First-principles data

With r2SCAN meta-GGA, we obtain for Ti2Si3C5 (R3m) ((0001) plane strained biaxially by +1.2%) (remark: doubtful) a hole mass (harmonic mean over directions) of 2.156 m_e.

Calculations on GeSi5 (Pmma) (at 1.5 GPa) with DFT (PBE) yield a hole mass (harmonic mean over directions) of 0.199 m_e.

Calculations on Zr2TiSiO8 (Cmmm) with DFT (PBEsol) yield a hole mass (harmonic mean over directions) of 1.955 m_e.

Calculations on PbSrTi2O6 (Fm-3m) with r2SCAN meta-GGA (remark: doubtful) yield a hole mass (harmonic mean over directions) of 1.389 m_e.